DFT results

* cubic Cs₂TlAsI₆ (Fm3̄m, #225): HSE06 hybrid DFT theoretical least direct gap 0.99 eV
* cubic Na₂LiSn (F4̄3m, #216): r2SCAN meta-GGA net magnetic moment 0.0 μB per atom